Computed values

Sc5In2N7 (C2/m), C2/m order with 33% unlike pairs by PET-OMAD-S (machine-learned potential) → energy relative to the C2/m order with 38% unlike pairs 2.366 meV/atom